Calculated properties

With r2SCAN+rVV10, for the best-conducting or the mean polarisation, we obtain for Ni2MnTe3 (P63/mmc) (remark: above a zero of ε1 at 0.25 eV that is too damped to count) an energy of the lowest-lying plasmon mode for the most conducting or the mean polarization of 17.96 eV.
Calculations on Sc₅SiSe₄ (#87) (wavelength: 633, thickness: 10) with PBEsol, for the best-conducting or the mean polarisation (remark: above a zero of ε1 at 1.44 eV that is too damped to count) yield an energy of the lowest-lying plasmon mode for the most conducting or the mean polarization of 17.51 eV.
Calculations on BaMg₁₁Au (#12) with r2SCAN, for the best-conducting or the mean polarisation yield an energy of the lowest-lying plasmon mode for the most conducting or the mean polarization of 10.04 eV.
With r2SCAN, for the best-conducting or the mean polarisation, we obtain for Pr₃Pd₇As₄ (#12) (remark: above a zero of ε1 at 0.81 eV that is too damped to count) an energy of the lowest-lying plasmon mode for the most conducting or the mean polarization of 13.75 eV.